First-principles data

[r²SCAN] Ge1 O2 (1 1 0) in C2/m, monoclinic, t_film = 11.3 Å: electron affinity χ = 5.15 eV
[PET-OMAD-S (machine-learned potential)] Ta8Au in I4/mmm, (001) surface, 3.4 Å film: γ_surf = 2.70 J/m^2
[PBEsol] N1 O2 Sr1 Ta1 in I4cm, tetragonal, neutral nitrogen monovacancy, 40 atoms/cell (remark: doubtful): cell spin magnetic moment = 1.064 μB
[PBEsol] BaSr4Zn in P4/mmm, Al substituting for Zn, 1 in 4 (remark: doubtful): energy of substitution = 0.06 eV